InP (F-43m), under equibiaxial tensile strain in the (100) plane, relaxed along the normal | r2SCAN | out-of-plane strain at 23% biaxial strain -33.2 % | out-of-plane strain at 24% biaxial strain -46.6 %
N₄Si₃ (P6₃/m), β-Si₃N₄ structure, equibiaxial tensile strain in the (11-20) plane, out-of-plane lattice relaxed | r2SCAN (remark: past the first instability in r2SCAN) | out-of-plane strain at 18% biaxial strain -13.2 % | out-of-plane strain at 20% biaxial strain -14.9 % | out-of-plane strain at 20.5% biaxial strain -15.7 %